Calculated properties

- tetragonal Mo2N(001) grown on rhombohedral Sb2TeSe2(0001): r2SCAN+rVV10 shortest interatomic distance across the interface 2.83 Å
- Im-3m W(110) on Pm-3m LaAlO3(110): r2SCAN+rVV10 shortest interatomic distance across the interface 2.17 Å, interfacial dipole 1.53 eV
- hexagonal VP(10-10) grown on β-Zr2N2S(0001): r2SCAN+rVV10 shortest interatomic distance across the interface 1.71 Å, interfacial dipole 0.50 eV
- hexagonal V2AlC(0001) grown on orthorhombic GdAlO3(100): r2SCAN+rVV10 shortest interatomic distance across the interface 1.89 Å, interfacial dipole 1.66 eV
- B2 SmRh(110) grown on trigonal CaZn2P2(0001): r2SCAN+rVV10 shortest interatomic distance across the interface 2.48 Å, interfacial dipole -0.36 eV
- cubic HfW2(100) grown on α-Bi2Ti4O11(100): r2SCAN+rVV10 shortest interatomic distance across the interface 1.88 Å, interfacial dipole 0.13 eV
- Fm-3m Ag(100) on Pmmn CrSBr(001): r2SCAN+rVV10 shortest interatomic distance across the interface 2.85 Å, interfacial dipole -1.19 eV
- Pm-3m NiAl(110) on Imma NiFe2O4(100) [spinel (110)]: r2SCAN+rVV10 shortest interatomic distance across the interface 1.77 Å, interfacial dipole -0.40 eV
- cubic TaN(100) grown on rhombohedral RbErS2(10-14): r2SCAN+rVV10 shortest interatomic distance across the interface 2.28 Å, interfacial dipole 0.89 eV
- WC-type ZrTe(11-20) grown on hexagonal BN(0001): r2SCAN+rVV10 shortest interatomic distance across the interface 3.48 Å, interfacial dipole 0.30 eV
- Mn5Si3-type Ti5Si3(10-10) grown on cubic CdTe(110): r2SCAN+rVV10 shortest interatomic distance across the interface 2.70 Å, interfacial dipole -0.58 eV
- P63/mmc NbSe2(0001) on Pn-3m SiC2N4(111): r2SCAN+rVV10 shortest interatomic distance across the interface 1.89 Å